Computed values

Ti2MoGe [P4/mmm, #123] by r2SCAN meta-GGA → magnitude of the Mo quadrupole coupling constant 4.57 MHz, position of the highest-frequency peak in the molybdenum NQR spectrum 1.37 MHz, principal EFG component Vzz at the Ge site -3.35 ×10²¹ V/m², quadrupole asymmetry parameter for germanium 0.00, magnitude of the Ge quadrupole coupling constant 15.9 MHz, position of the highest-frequency peak in the germanium NQR spectrum 2.64 MHz
Zr2TaGe2 [P4/mbm, #127] by r2SCAN meta-GGA → magnitude of the Ta quadrupole coupling constant 43.3 MHz, position of the highest-frequency peak in the tantalum NQR spectrum 9.29 MHz, principal EFG component Vzz at the Ge site 7.25 ×10²¹ V/m², quadrupole asymmetry parameter for germanium 0.16, magnitude of the Ge quadrupole coupling constant 34.4 MHz, position of the highest-frequency peak in the germanium NQR spectrum 5.72 MHz
Ba2SbAt [R-3m, #166] by r2SCAN+rVV10 → magnitude of the Sb quadrupole coupling constant 59.7 MHz, position of the highest-frequency peak in the antimony NQR spectrum 17.9 MHz, principal EFG component Vzz at the At site -6.67 ×10²¹ V/m², quadrupole asymmetry parameter for astatine 0.00
Bi2CuAlS5 [Cmc2_1, #36] by r2SCAN meta-GGA → magnitude of the Al quadrupole coupling constant 3.72 MHz, position of the highest-frequency peak in the aluminum NQR spectrum 1.00 MHz
high-temperature hexagonal BaAl2O4 by r2SCAN meta-GGA → magnitude of the Al quadrupole coupling constant 2.44 MHz, position of the highest-frequency peak in the aluminum NQR spectrum 0.733 MHz
YRuCuGe2 [I-4m2] by r2SCAN meta-GGA → magnitude of the Ge quadrupole coupling constant 32.4 MHz, position of the highest-frequency peak in the germanium NQR spectrum 5.28 MHz
Hf2ZrIrCu2Al3 [Amm2, #38] by r2SCAN meta-GGA → magnitude of the Zr quadrupole coupling constant 22.2 MHz, position of the highest-frequency peak in the zirconium NQR spectrum 6.67 MHz, principal EFG component Vzz at the Cu site -2.91 ×10²¹ V/m², quadrupole asymmetry parameter for copper 0.28, magnitude of the Cu quadrupole coupling constant 15.5 MHz, position of the highest-frequency peak in the copper NQR spectrum 7.83 MHz
SrGa2Al6 [P4/mmm, #123] by r2SCAN meta-GGA → magnitude of the Ga quadrupole coupling constant 2.48 MHz, position of the highest-frequency peak in the gallium NQR spectrum 1.24 MHz
Ti4Mo [I4/m, #87] by r2SCAN meta-GGA → magnitude of the Mo quadrupole coupling constant 1.70 MHz, position of the highest-frequency peak in the molybdenum NQR spectrum 0.491 MHz
Cs2ZnBiH [P2_1/m, #11] by r2SCAN+rVV10 → magnitude of the Bi quadrupole coupling constant 289 MHz, position of the highest-frequency peak in the bismuth NQR spectrum 46.9 MHz, principal EFG component Vzz at the H site 0.59 ×10²¹ V/m², quadrupole asymmetry parameter for hydrogen 0.09, magnitude of the H quadrupole coupling constant 0.041 MHz, position of the highest-frequency peak in the hydrogen NQR spectrum 0.032 MHz
FrAgAu2S2 [C2/m] by r2SCAN+rVV10 → magnitude of the S quadrupole coupling constant 7.58 MHz, position of the highest-frequency peak in the sulfur NQR spectrum 3.82 MHz
MnPt6Ge [P4/mmm] by r2SCAN meta-GGA → magnitude of the Ge quadrupole coupling constant 0.638 MHz, position of the highest-frequency peak in the germanium NQR spectrum 0.106 MHz